{"formula": "IrPt2Au", "sg": "R-3m, no. 166", "xc": "r2SCAN", "product of resistivity and electron mean free path along the least favourable axis [×10⁻¹⁶ Ω m²]": 12.1}
{"formula": "Sc3Ru2Ir", "sg": "P4/mmm, no. 123", "xc": "r2SCAN", "product of resistivity and electron mean free path along the least favourable axis [×10⁻¹⁶ Ω m²]": 9.32}
{"formula": "Ti6Zn7", "sg": "R-3m", "xc": "r2SCAN", "product of resistivity and electron mean free path along the least favourable axis [×10⁻¹⁶ Ω m²]": 54.2}
{"formula": "CaMgAl", "sg": "Amm2, no. 38", "xc": "r2SCAN", "product of resistivity and electron mean free path along the least favourable axis [×10⁻¹⁶ Ω m²]": 29.9}
{"formula": "La2GaSn", "sg": "Amm2, no. 38", "xc": "r2SCAN", "product of resistivity and electron mean free path along the least favourable axis [×10⁻¹⁶ Ω m²]": 66.6, "spin polarization P of the electric current [%]": 70}
{"formula": "Ag5Au2Zn12", "sg": "C2/m, no. 12", "xc": "r2SCAN", "product of resistivity and electron mean free path along the least favourable axis [×10⁻¹⁶ Ω m²]": 18.0}
{"formula": "Ca2Ni3IrAs4", "sg": "P-4m2, no. 115", "xc": "r2SCAN", "product of resistivity and electron mean free path along the least favourable axis [×10⁻¹⁶ Ω m²]": 21.9, "spin polarization P of the electric current [%]": -1}
{"formula": "La2NiSi", "sg": "Amm2, no. 38", "xc": "r2SCAN", "product of resistivity and electron mean free path along the least favourable axis [×10⁻¹⁶ Ω m²]": 45.3}
{"formula": "LuPd5As", "sg": "P4/mmm, no. 123", "xc": "r2SCAN", "product of resistivity and electron mean free path along the least favourable axis [×10⁻¹⁶ Ω m²]": 30.8}
{"formula": "MnCoZnGa", "sg": "I-42m", "xc": "r2SCAN", "product of resistivity and electron mean free path along the least favourable axis [×10⁻¹⁶ Ω m²]": 25.1, "spin polarization P of the electric current [%]": 36}
{"formula": "Au3AlSn", "sg": "C2/m", "xc": "r2SCAN", "product of resistivity and electron mean free path along the least favourable axis [×10⁻¹⁶ Ω m²]": 18.0}
{"formula": "Pd7SnSb2", "sg": "I4/mmm", "xc": "r2SCAN", "product of resistivity and electron mean free path along the least favourable axis [×10⁻¹⁶ Ω m²]": 21.5}